Calculated properties

According to DFT-r2SCAN, Ta2HfSi (No. 63) has a g(EF) of 0.54 per eV per atom.
According to DFT-r2SCAN, Zn6ZrSc5 (No. 65) has a g(EF) of 0.67 per eV per atom.
At the DFT-r2SCAN level, Pt5Ce (No. 191) shows a g(EF) of 0.97 per eV per atom.
According to DFT-r2SCAN, InPt3La2Si4 (No. 115) has a g(EF) of 0.31 per eV per atom.
According to r2SCAN+rVV10, RbScAu2Sb2 (P-3m1) has a g(EF) of 0.25 per eV per atom.
According to r2SCAN+rVV10, Cr3Tl2Te6 (No. 12) has a g(EF) of 0.28 per eV per atom.
At the DFT-r2SCAN level, Al3Mg9Sr (No. 12) shows a g(EF) of 0.36 per eV per atom.
At the DFT-r2SCAN level, Ba2AgZn4In3 (P-4m2) shows a g(EF) of 0.39 per eV per atom.
According to DFT-r2SCAN, Sr2InGa3 (Fmmm) has a g(EF) of 0.41 per eV per atom.
At the DFT-r2SCAN level, BaSr4In5 (P4/mmm) shows a g(EF) of 0.24 per eV per atom.
According to DFT-r2SCAN, SrPt2GaSi (P4/nmm) has a g(EF) of 0.54 per eV per atom.
At the DFT-r2SCAN level, PtRh7Ru4 (No. 2) shows a g(EF) of 1.14 per eV per atom.
At the DFT-r2SCAN level, CrRuGa (I4mm) shows a g(EF) of 0.58 per eV per atom.
At the DFT-r2SCAN level, Y6Fe2Ge (Immm) shows a g(EF) of 0.52 per eV per atom.
According to DFT-r2SCAN, Pd7HfP2 (No. 139) has a g(EF) of 0.36 per eV per atom.
At the DFT-r2SCAN level, Pd2GdO4 (No. 88) shows a g(EF) of 0.46 per eV per atom.